Simulation summary

With PBEsol, we obtain for Ga2AsSb [Cm] (-3% uniaxial strain along [100]) a volume of 25.0 Å³/atom.

With r²SCAN, we obtain for Mo4NbW [P-3m1] a lowest optical phonon frequency at Γ (imaginary shown as negative) of 167.7 cm^-1.